Simulation summary

Task: estimate the r2SCAN result for interstitial O in monoclinic ZrO2 [P21/c] (charge -2).
Answer: atoms-in-molecules (AIM) charge of one oxygen atom 4.5 Å from the defect's center -1.36 e

Q: What does r2SCAN give for F at an interstitial site complexed with H at an interstitial site in InGaZnO$_{4}$ [P2/m] (ordered rows of gallium and zinc, defect charge 0)?
A: The q$_{Bader}$(O) averaged over 3 atoms 3.0 Å from the defect center is -1.30 e, the atoms-in-molecules (AIM) charge of one zinc atom 3.0 Å from the defect's center is 1.39 e, the atoms-in-molecules (AIM) charge of one indium atom 3.0 Å from the defect's center is 1.92 e, the atoms-in-molecules (AIM) charge of one gallium atom 3.1 Å from the defect's center is 1.92 e, the atoms-in-molecules (AIM) charge of one oxygen atom 3.3 Å from the defect's center is -1.31 e and the atoms-in-molecules (AIM) charge of one oxygen atom 3.4 Å from the defect's center is -1.27 e.

Task: estimate the r2SCAN result for C replacing O complexed with Ga replacing In in c-In$_{2}$O$_{3}$ (charge +2, on the In site with 6 O at 2.13 to 2.23 Å, atom: O with 1 C at 1.28 Å and 2 In at 2.26 to 2.40 Å, 1.3 Å from the defect).
Answer: net Bader charge on O in the ground state -1.30 e and O Bader charge variation ΔQ with respect to the perfect lattice -0.01 e

Q: What does r²SCAN on r²SCAN+rVV10 geometries give for an O atom (in C6H20Hf2N3O3; bonded to H and 2 Hf) of the adsorbed product of the step Hf-O-H* + Hf(NMe2)4 → Hf-O-Hf(NMe2)3* + HNMe2 (earlier: HfCl4 binds at O-H and loses Cl as HCl, then H2O replaces the grafted group's Cl with OH, releasing HCl (three times)) on α-cristobalite SiO2(101) with 4.9 single silanols per nm² (coverage 0.61 per nm²) (remark: the product may have lower forms)?
A: The O Bader charge (ground state) is -1.33 e, the Bader atomic charge q(O) in the core-hole final state, hole charge counted is -0.83 e and the extra electrons in the adsorbate's Bader volumes with the core hole relative to the ground state (overestimate of charge transfer) is 0.13.

Q: What does r²SCAN on r²SCAN+rVV10 geometries give for an O atom (in C5H14AlO; bonded to H, C and Al; donating an H bond to O) of reacted AlMe2(OiPr) (turned into C5H14AlO (with H from the slab, on O)) on fully oxygen-covered TiN(111), with the O adatoms extending the N sublattice and a third of them carrying H (adsorbed at a surface density of 1.08 × 10¹⁴ per cm²) (remark: an idealized termination; other products may be lower)?
A: The O Bader charge (ground state) is -1.36 e.

Task: estimate the r²SCAN on r²SCAN+rVV10 geometries result for an O atom (bonded to H and C; donating an H bond to O) of intact adsorbed EtCOOH on a-HfO$_{2}$ functionalized with OH at 6.7 groups/nm² (adsorbed at a surface density of 0.84 × 10¹⁴ per cm²) (remark: one small patch, and a learned potential made the glass).
Answer: O Bader charge (ground state) -1.26 e, Bader atomic charge q(O) in the core-hole final state, hole charge counted -0.75 e and extra electrons in the adsorbate's Bader volumes with the core hole relative to the ground state (overestimate of charge transfer) 0.17

Q: What does r²SCAN on r²SCAN+rVV10 geometries give for a surface O atom (bonded to H and 3 Mg, and to Al of the adsorbate; donating an H bond to O; 0.3 Å above the adsorbate-free surface's top heavy atom) beside intact adsorbed AlMe3 on MgO(111) (hydroxylated, bridging OH: 13.1 nm⁻²) (adsorbed at a surface density of 1.09 × 10¹⁴ per cm²)?
A: The O Bader charge (ground state) is -1.54 e and the Bader atomic charge q(O) in the core-hole final state, hole charge counted is -0.96 e.

Task: estimate the r2SCAN result for interstitial O complexed with interstitial O in β-Ga$_{2}$O$_{3}$ (charge 0, on the O site with 3 Ga at 1.84 to 1.94 Å, atom: O with 1 O at 1.47 Å and 1 Ga at 1.89 Å, part of the defect).
Answer: net Bader charge on O in the ground state -0.66 e

Q: What does r2SCAN give for diffusion of interstitial O in TiAlN$_{2}$ [I4$_{1}$/amd] (at rest O takes a site of N and pushes that atom out, at the highest saddle for diffusion within the (001) plane, O next to 1 Al and 2 Ti and 2 N, host N displaced off the lattice sites)?
A: The Bader charge on O is -1.31 e and the O Bader volume is 8.6 Å3.

Q: What does r²SCAN on r²SCAN+rVV10 geometries give for an O atom (bonded to C) of intact adsorbed CO on Mo(110) with one threefold-site O atom per two top-layer Mo atoms (2×1 periodicity) (adsorbed at a surface density of 0.89 × 10¹⁴ per cm²)?
A: The O Bader charge (ground state) is -1.10 e, the Bader atomic charge q(O) in the core-hole final state, hole charge counted is -0.73 e and the extra electrons in the adsorbate's Bader volumes with the core hole relative to the ground state (overestimate of charge transfer) is 0.97.

Task: estimate the r2SCAN result for Si replacing Y complexed with interstitial O in bixbyite Y$_{2}$O$_{3}$ (charge +1, on the Y site with 6 O at 2.25 to 2.33 Å, atom: O with 1 O at 1.47 Å, 1 Si at 1.75 Å and 2 Y at 2.62 to 2.82 Å, part of the defect).
Answer: net Bader charge on O in the ground state -0.88 e and O Bader charge variation ΔQ with respect to the perfect lattice 0.59 e

Task: estimate the r2SCAN result for F replacing O complexed with Ga replacing Sn in tetragonal rutile SnO$_{2}$ (q = 0).
Answer: atoms-in-molecules (AIM) charge of one oxygen atom 2.0 Å from the defect's center -1.27 e, q$_{Bader}$(O) averaged over 2 atoms 2.2 Å from the defect center -1.28 e, atoms-in-molecules (AIM) charge of one oxygen atom 2.4 Å from the defect's center -1.28 e, atoms-in-molecules (AIM) charge of one tin atom 2.6 Å from the defect's center 2.59 e, atoms-in-molecules (AIM) charge of one tin atom 3.0 Å from the defect's center 2.59 e and q$_{Bader}$(O) averaged over 3 atoms 3.1 Å from the defect center -1.28 e